| Compound | Symmetry | System | Method | Remark | Result |
|---|---|---|---|---|---|
| Ag4Al3 | Immm | (100) surface, 6.1 Å film | LDA | doubtful: it includes the strain energy of another functional's geometry | surface energy per unit area 1.25 J/m2 |
| ZrTaCSn | P3̄m1 | - | GGA-PBEsol | - | calculated E_gap 0.00 eV |
| ordered In₀.₂Ga₀.₈P₀.₈Sb₀.₂ | Imm2 | - | GGA-PBEsol | - | K0 71 GPa |
| Rh₅NiAl₆ | Immm | - | HSE06 | - | volume 12.9 Å3/atom |
| PdSnS | Pca2₁ | - | r²SCAN | - | calculated E_LUMO − E_HOMO 0.181 eV |
| Ca₄Zn₄AsP₃H₄ | Cm | - | HSE06 | doubtful: it includes the strain energy of another functional's geometry | ΔH_mix relative to CaZnPH (P63mc) and CaZnAsH (P63mc) 1.619 meV/atom |
| Sc₃Rh₄Cu (101̄0) | R3̄m | 5.1 Å thick film | HSE06 | - | calculated E_gap 0.00 eV |
| ordered W₀.₂₅Mo₀.₇₅Se₁.₇₅Te₀.₂₅ | P3m1 | Bi atom occupying a W lattice site, 1 of 4 replaced | MS0 | doubtful: the moment doesn't fit the electron count, so bands are partly filled on this k-mesh | net spin magnetization integrated over the cell 0.556 μ_B; largest on-site spin moment 0.113 μ_B |
| PtNi₆Zn₂ (100) | C2/m | 11.3 Å thick film | HISS | - | average DOS within approximately ±0.2 eV of the Fermi level 0.223 states/eV per atom; spin polarization around the Fermi energy 4.88 %; largest on-site spin moment 1.000 μ_B |
| Ta₂V₂CN₃ | P3m1 | - | GGA-PBEsol | - | softest optical mode frequency at q = 0 (negative if unstable) 39.44 cm-1 |
| ordered InP₀.₅As₀.₅ | Pmc2₁ | Sn atom occupying an In lattice site (site 2 of 2), 1 of 16 replaced | LMBJ | - | calculated widest band gap in the vicinity of the Fermi level 0.862 eV; calculated E_LUMO − E_HOMO 0.000 eV |
| Ag₄SiO₄ (001) | P4₂/n | 9.3 Å thick film | r2SCAN+SOC | - | electron affinity (EA) 5.60 eV |
| VZn8 | I4/mmm | - | r²SCAN | - | volume 14.1 Å3/atom |
| eulytite (Bi₄Si₃O₁₂) | - | Re atom occupying a Bi lattice site, 1 of 8 replaced | GGA-PBEsol | doubtful: the result may have an error that comes from the set-up or the analysis | largest on-site spin moment 1.146 μ_B |
| Zr3AuC | Cmcm | (110) surface, 9.7 Å film | HSE06 | - | work function Φ 3.10 eV |
| La₂PdNi₃Ga₄ | P4̄m2 | - | SOGGA11 | - | average DOS within approximately ±0.4 eV of the Fermi level 0.777 states/eV per atom |
| Sr2FeTaO6 | - | (010) film, about 11 Å thick, with Se for the outermost O | HSE06 | doubtful: the result may owe much to the strain of another method's geometry | largest on-site spin moment 4.133 μ_B |
| NaMnCl₃ | R3̄ | neutral Na vacancy, 30-atom simulation cell, with respect to the elemental phases | GGA-PBEsol | - | energy of formation 3.05 eV |
| Zr₂CuAs₄ | P4̄m2 | Sn atom occupying an As lattice site (site 1 of 3), 1 of 16 replaced | r²SCAN | - | unit-cell parameter a 3.780 Å; unit-cell parameter c 9.182 Å; doped-site bond distance d_avg, averaged over the 8 nearest neighbours 2.821 Å; ΔV/V (per-atom volumes) 1.164 % |
| CoNi₂Al₂ (0001) | R3̄m | 9.7 Å thick film | HSE06 | doubtful | work function Φ 4.29 eV |
| SrMn2Ge2 | Fmmm | - | r²SCAN | - | average DOS within approximately ±0.4 eV of the Fermi level 0.372 states/eV per atom; spin polarization around the Fermi energy 5.54 %; polycrystalline shear modulus in the Voigt-Reuss-Hill approximation 45.83 GPa; VRH Young's modulus 109.2 GPa; largest on-site spin moment 4.025 μ_B; Poisson's ratio νH in the Hill approximation 0.191 |
| PtAl₃InGa | I2₁2₁2₁ | - | r²SCAN | - | average DOS within approximately ±0.4 eV of the Fermi level 0.262 states/eV per atom; ΔH_mix relative to PtAl₄Ga (P4/mmm) and PtIn₄Ga (P4/mmm) 41.61 meV/atom |
| Sc₂BiO₂ | I4/mmm | - | HSE06 | - | average DOS within approximately ±0.4 eV of the Fermi level 0.102 states/eV per atom |
| Y₃TiGa₁₂ | P4/mmm | neutral interstitial N, 32-atom supercell | HISS | - | average DOS within approximately ±0.4 eV of the Fermi level 0.333 states/eV per atom |